DFT (r2SCAN) gives an O atom (of a hydroxyl; neighbours Ga at 1.90 Å (which has 5 O), Ga at 2.01 Å (6 O); H at 0.969 Å; 0.97 Å from the defect) at interstitial H (charge +1; as a hydroxyl; nearest metals Ga at 2.3 Å, Ga at 2.6 Å, Ga at 2.7 Å, Ga at 2.8 Å and Ga at 2.9 Å) in non-crystalline Ga2O3 (remark: such values missed their lab check; a learned potential made the glass; includes a lasting rearrangement of the glass) a C_Q (e²qQ/h) of ¹⁷O of -7.17 MHz and an asymmetry parameter η of the electric field gradient tensor of 0.53.